DFT results

1. freestanding (100)-oriented film of rocksalt AlN (Fm-3m, 6 cation layers thick), no adsorbates: r²SCAN+rVV10 (remark: not checked against measurements) surface stress along the 2.85 Å cell edge (tensile positive) 6.13 N/m, surface stress perpendicular to the 2.85 Å cell edge (tensile positive) 6.13 N/m, magnitude of the surface shear stress along the 2.85 Å cell edge 0.00 N/m